Crystal & Space group & System & Method & Cell volume per atom [Å3/atom] \\
\hline
NiFeMn & P3m1 & uniaxial strain ε = -1.5% along [0001] & PET-OMat-S (machine-learned potential) & 11 \\